Simulation summary

| Crystal | Space group | Case | Theory | Remark | Result |
|---|---|---|---|---|---|
| ordered Sn0.75Ge0.25O2 | Pmmm | - | evGW@r²SCAN | - | calculated smallest direct gap 3.406 eV |
| In5AlP4As2 | P3m1 | biaxial ε∥ = +1.6%, (0001) plane | DFT (PBEsol) | without LO-TO splitting | top optical phonon 416 cm-1 |